First-principles data

Task: estimate the r²SCAN+rVV10 result for the Mo(110)/wz-Zn0.67Mg0.33O(0001)/Mo(110) heterostructure under short-circuit conditions (8 cation planes thick, ordered alloy with zigzag chains of the rarer cation, bcc Mo strained to fit the film, single domain, planes counted from the interface that the polarization points away from) (remark: not checked against measurements; the electrode is strained by up to 5.3%; an interface reacted).
Answer: N(E_F) in cation plane 7 0.0064 per eV per cation and N(E_F) in cation plane 8 0.056 per eV per cation

Task: estimate the r2SCAN meta-GGA result for an O atom (bonded to 2 In and 2 Ga; 3.70 Å from the defect) at interstitial H (charge -1; as a hydroxyl; nearest metals Ga at 2.4 Å, Ga at 2.5 Å, Ga at 2.6 Å, Ga at 2.6 Å and In at 2.8 Å) in amorphous ternary oxide containing indium and gallium in a mole ratio of 1 to 2 (remark: such values missed their lab check; a learned potential made the glass; metals trap two of the electrons, and in HSE06 such forms are almost never as stable as charge +1; includes a lasting rearrangement of the glass).
Answer: ¹⁷O NMR quadrupolar coupling parameter C_Q -2.74 MHz and EFG asymmetry parameter η 0.52

Q: What does r²SCAN+rVV10 give for a 6-atom Pd cluster on α-cristobalite SiO2(101) with 4.9 F per nm² (lowest form found, unreacted with the surface) (remark: this method missed its lab check; an atom lies within the surface)?
A: The −E_form per atom of the adsorbed cluster, relative to isolated adatoms (positive = stable) is 1.40 eV and the detachment energy of one atom to an isolated adatom is 2.04 eV.

Task: estimate the r²SCAN on r²SCAN+rVV10 geometries result for a surface Ti atom (bonded to 8 Si, and to C of the adsorbate; 0.1 Å above the adsorbate-free surface's top heavy atom) beside intact adsorbed BMe3 on bare C54-TiSi2(001) (coverage 0.64 per nm²) (remark: the thin slab distorts; the surface is metastable, as it has a lower form; a bond of the surface opens).
Answer: Ti Bader charge (ground state) 1.32 e and Q_Bader of Ti (final state, incl. core-hole charge) 0.93 e

Q: What does ωB97M-V/SMD//B3LYP-D4 give for the aqueous cleavage of the Si-N bond of Si(OSi(OH)3)(OH)2-NHSiH3 (a cluster model of nitride with silica on it) by HF2⁻ with NH4⁺ (3 further explicit waters, etchant at 1 mol/L, its parts already together, associative path) (remark: this method missed its lab check)?
A: The E_el(reactant complex) − E_el(separated reactants) is -67.2 kJ mol⁻¹, the electronic energy of the Si–F bond-forming first transition state with respect to the separated reactants is -47.9 kJ mol⁻¹, the electronic energy ΔE of the addition intermediate referenced to the free reactants is -100.7 kJ mol⁻¹, the electronic energy of the second saddle point (Si-N breaking) relative to the separated-reactant asymptote is -89.8 kJ mol⁻¹ and the electronic energy of the post-reactive complex measured from the reactants at infinite separation is -109.4 kJ mol⁻¹.

Task: estimate the TASK on r²SCAN geometries result for GaSb:Cd (F-43m, N_Cd = 2.7×10²⁰ cm⁻³, 1.56% of Ga sites) (without spin-orbit coupling, r2SCAN+rVV10 cell size and shape kept as before doping, periodically spaced neutral dopants) (remark: the same calculation in HSE06 missed its lab check).
Answer: calculated shift in bandgap energy from the undoped to the doped crystal (host-like band edges) -0.039 eV

Task: estimate the r2SCAN meta-GGA result for In_Si-S_Si in diamond cubic Si in Fd-3m (spin-polarized, total moment 0 μB at charge state +1 and 1 μB at charge state 0) (remark: such values missed their lab check).
Answer: E(q = +1, R_eq of q = 0) − E(q = +1, R_eq of q = +1) 0.04 eV, S (q = +1, from the q = 0 geometry) 2.4, effective mode energy in charge state +1, one-dimensional +1/0 configuration coordinate 18 meV, E(q = 0, R_eq of q = +1) − E(q = 0, R_eq of q = 0) 0.04 eV, S (q = 0, from the q = +1 geometry) 2.2 and effective mode energy in charge state 0, one-dimensional +1/0 configuration coordinate 17 meV

Q: What does binary-encounter-Bethe (BEB) theory on G0W0 levels//ωB97X-D3(BJ) give for gaseous Si(NMe2)3(NEtMe) (name: tris(dimethylamino)(ethylmethylamino)silane) (remark: this method missed its lab check)?
A: The peak total electron-impact ionisation cross-section is 41.3 Å².